r2SCAN+U predicts that CrMn$_{2}$O$_{6}$Ta (R3, no. 146) has a mean net atomic charge of Mn from Bader analysis of 1.54 e, a mean net atomic charge of Cr from Bader analysis of 1.91 e, a mean net atomic charge of Ta from Bader analysis of 3.00 e and a mean net atomic charge of O from Bader analysis of -1.33 e. r²SCAN predicts that BaPd2Sb2 (P4/nmm) has a volume-normalized absorption cross section of a small nanosphere in water (400–700 nm) of 27 μm²/μm³ and a volume-normalized absorption cross section of a small nanosphere in water (700–1350 nm) of 7.6 μm²/μm³.